formula	symmetry	case	method	result
TaW4N5	Cm, monoclinic	neutral O in an interstitial position, 30-atom cell	MS0	density of states N(E) averaged over approximately EF ± 0.4 eV 0.367 states/eV per atom
Au3Ag12In	P4/mmm	neutral In-on-Ag antisite (site 4 of 5), 32-atom cell	r2SCAN	density of states N(E) averaged over approximately EF ± 0.4 eV 0.263 states/eV per atom
V5W3Sn	Imm2, orthorhombic	-	PBEsol	density of states N(E) averaged over approximately EF ± 0.4 eV 0.986 states/eV per atom; ΔH_mix relative to V8Sn (I4/mmm) and W8Sn (I4/mmm) 1.822 meV per atom
MgHfZr6	P4/mmm, tetragonal	neutral Zr-on-Hf antisite defect, 32-atom cell	r2SCAN-L	density of states N(E) averaged over approximately EF ± 0.4 eV 1.237 states/eV per atom